Calculated properties

We ran HSE06 on NbCu2Al in P4mm (remark: doubtful: it includes the strain energy of another functional's geometry) and found that its formation energy is -0.17 eV per atom.